According to r2SCAN on r2SCAN+rVV10 geometries, one N2 molecule in glassy LaAlO3 (remark: not checked against measurements; a learned potential made the glass; in some cells counted from a lower form of the glass) has an E(host + gas) − E(host) − E(free gas) at the most stable site (median of 5 cells) of 0.93 eV. According to PBE0-D3(BJ) on r2SCAN+rVV10 geometries, one triplet O2 molecule in glassy La2Si2O7 (remark: not checked against measurements; a learned potential made the glass; the search can miss sites where the gas takes an electron or reacts) has an E(host + gas) − E(host) − E(free gas) at the most stable site (median of 5 cells) of 0.42 eV. According to r2SCAN+rVV10, one N2 molecule in glassy WO3 (remark: not checked against measurements; a learned potential made the glass; its cells are open ones, with large voids; in some cells counted from a lower form of the glass) has an E(host + gas) − E(host) − E(free gas) at the most stable site (median of 3 cells) of -0.33 eV and a solution energy E_sol including ZPE at the lowest-energy site (vs. the free gas, negative = bound, median of 3 cells) of -0.30 eV. According to r2SCAN on r2SCAN+rVV10 geometries, one Ne atom in glassy MgSiO3 (remark: not checked against measurements; a learned potential made the glass; in some cells counted from a lower form of the glass) has an E(host + gas) − E(host) − E(free gas) at the most stable site (median of 5 cells) of 0.08 eV. At the rev-vdW-DF2 on r2SCAN+rVV10 geometries level, one NH3 molecule in glassy GeO2 (remark: not checked against measurements; a learned potential made the glass) shows an E(host + gas) − E(host) − E(free gas) at the most stable site (median of 5 cells) of -1.27 eV. According to r2SCAN+rVV10, one He atom in glassy GeSe (remark: not checked against measurements; a learned potential made the glass) has an E(host + gas) − E(host) − E(free gas) at the most stable site (median of 5 cells) of 0.06 eV and a solution energy E_sol including ZPE at the lowest-energy site (vs. the free gas, negative = bound, median of 5 cells) of 0.09 eV. According to rev-vdW-DF2 on r2SCAN+rVV10 geometries, one Xe atom in amorphous SiBCN with 8 at.% H (Si28B24N54C8H10 model) (remark: not checked against measurements; the glass is a bond-switching model; in some cells counted from a lower form of the glass) has an E(host + gas) − E(host) − E(free gas) at the most stable site (median of 5 cells) of -0.19 eV.